r2SCAN meta-GGA run on Ti3NbPb2C2 (P3m1) finished: computed band gap = 0.0 eV
r2SCAN meta-GGA run on Ti2CrRh (P4/mmm), (111) surface finished: work function = 4.0 eV
r2SCAN meta-GGA run on Th2Pd2Sb (P4/mbm) finished: net magnetic moment = 0.0 μB/atom
HSE06 hybrid DFT run on gadolinium zirconate pyrochlore finished: computed least direct gap = 4.71 eV